* ZnMnFe4O8 in F-43m: r²SCAN+U, for one domain at 0 K size of the longitudinal piezoelectric coefficient d along c 0.0 pC/N
* aluminum monosulfide in R3m: r²SCAN, for one domain at 0 K size of the longitudinal piezoelectric coefficient d along c 0.5 pC/N
* α-BFO: r²SCAN+U+rVV10, for one domain at 0 K size of the longitudinal piezoelectric coefficient d along c 14.9 pC/N
* AgCd2GaS4 in Pmn21: r²SCAN, for one domain at 0 K size of the longitudinal piezoelectric coefficient d along c 7.5 pC/N